DFT results

Crystal  Space group  System  Method  Remark  Result
surface reaction C$_2$H$_6$* → C$_2$H$_5$* + H* on the Ni-terminated δ-Ni$_2$Si(100) surface (axes b < a < c)  -  -  harmonic transition-state theory on RPBE//rev-vdW-DF2  -  log10 of the forward rate constant in s⁻¹ (200 °C) 3.8; log10 of the forward rate constant in s⁻¹ (300 °C) 5.3; log10 of the forward rate constant in s⁻¹ (400 °C) 6.4; log10 of the backward rate constant in s⁻¹ (300 °C, per site at unit coverages) 10.4; log10 of the reaction probability per collision from the gas (300 °C) -10.4
gas-phase TaCl$_3$⁺ production via e⁻ + TaCl$_3$(NH$_2$) → TaCl$_3$⁺ + NH$_2$ + 2e⁻  -  -  ωB97M-V//ωB97X-D3(BJ)  not checked against measurements  thermochemical threshold energy at 0 K 11.70 eV
gas-phase dissociative electron attachment e⁻ + AlCpCl2 → AlCpCl + Cl⁻  -  -  B2GP-PLYP-D3(BJ)//ωB97X-D3(BJ)  not checked against measurements  thermochemical threshold energy at 0 K 1.29 eV
Ir(111) slab with a p(2×2) array of O adatoms in threefold fcc positions (¼ monolayer)  -  N atom (in C5H4N; bonded to 2 C, and to Ir of the surface) of reacted pyridine (split into C5H4N (on Ir and O) and H (on Ir)), adsorbed at an areal density of 0.98/nm²  r2SCAN ΔSCF on r2SCAN+rVV10 geometries  its lab check passed, but had no case like this; other products may be lower  core-level N 1s binding energy (from the Fermi level, calibrated to one measured line) 398.83 eV
clean Si(100)-p(2×2) with buckled dimers  -  C atom (in C3H10NSi; bonded to 3 H and Si; one of 3 alike) of reacted SiMe3(NHSiMe3) (split into C3H9Si (on Si) and C3H10NSi (on Si)), adsorbed at an areal density of 0.85/nm²  HSE06 ΔSCF on r2SCAN+rVV10 geometries  its lab check passed, but had no case like this; other products may be lower  core-level C 1s binding energy (from the vacuum level of the adsorbate-free surface, calibrated to one measured line) 288.88 eV
Al(CH$_3$CH(CH$_2$)CH$_3$)2(acac) on Al/Co-terminated CoAl(110)  -  acac: acetylacetonate  optB88-vdW//rev-vdW-DF2  the same calculation in rev-vdW-DF2 missed its lab check  adsorption energy (negative if bound) -2.08 eV; formation energy (against Al(s), CH4(g), H2O(g) and H2(g)) 6.06 eV
VSi$_2$  P6$_2$22, no. 180  Si$_{i}$ defect  LAK + defect scattering theory  not checked against measurements; only the initial slope, as a whole at.% may add far less; another form has nearly the same energy  residual resistivity in the dilute limit (averaged over directions) 67.3 μΩ cm per at.%
tetragonal (P42/nmc) HfO2 with Ce on 12.5% of the cation sites  -  clamped to the polar phase's (111) plane at +2% biaxial strain, in its own lowest orientation, one quasi-random Hf28Ce4O64 cell  DFT-LDA  not checked against measurements; the tetragonal cell is distorted, and is tetragonal only on average  mean optical permittivity 5.54
gaseous 4-MeOC6H4NH2  -  name: 4-methoxyaniline  ωB97X-D3(BJ)  -  Hirshfeld charge on the CH3 group 0.12 e
Al$_5$W  P6$_3$22, no. 182  Cl$_{i}$ defect  r2SCAN meta-GGA  not checked against measurements; may not be converged with the cell's size  formation energy relative to that of Cl's most stable site (extreme Al-rich limit, where a native defect costs no energy) 2.01 eV; formation energy relative to that of Cl's most stable site (extreme W-rich limit, where a native defect costs no energy) 1.36 eV; formation energy relative to that of Cl's most stable site (chemical potentials midway between their two extremes) 1.09 eV
elementary step Si₂Cl₆* → SiCl₂SiCl₃* + Cl* over the silicon-terminated (021) facet of C49-phase TiSi₂ (axis convention a < c < b)  -  -  harmonic transition-state theory on optB88-vdW//rev-vdW-DF2  the same calculation in rev-vdW-DF2 missed its lab check on barriers  log10 of the forward rate constant in s⁻¹ (200 °C) 7.2; log10 of the forward rate constant in s⁻¹ (300 °C) 8.1; log10 of the forward rate constant in s⁻¹ (400 °C) 8.8; log10 of the backward rate constant in s⁻¹ (300 °C, per site at unit coverages) -1.8; log10 of the reaction probability per collision from the gas (300 °C) -3.8
clean monoclinic HfO$_2$($\bar{1}$11) slab  -  C atom (bonded to 2 O, and to O and Hf of the surface) of intact adsorbed CO2, adsorbed at an areal density of 0.76/nm²  HSE06 ΔSCF on r2SCAN+rVV10 geometries  its lab check passed, but had no case like this; less sure, as electrons probably drifted into a level that the hole pulls down  core-level C 1s binding energy (from the vacuum level of the adsorbate-free surface, calibrated to one measured line) 295.11 eV